DFT results

When K2CdSnCl6 [R3] is calculated with PET-OMAD-S (machine-learned potential), the formation energy is -1.45 eV/atom.
We ran WC on antiperovskite Ba3SnO [Pm-3m] (+3% uniaxial strain along [001], other dimensions held) and found that its wavenumber of the lowest-lying optical phonon at the Brillouin zone centre (negative if imaginary) is 41.47 cm⁻¹.
We ran HSE06 hybrid DFT on α-PbO [P4/nmm] and found that its conduction-band effective mass is 0.32 m0.
When Pb3Sn2CdS6 [C2/m] is calculated with DFT (PBEsol) (remark: doubtful: the gap is so narrow that the bands may be crossed or inverted), the calculated direct gap E_g,dir is 0.023 eV.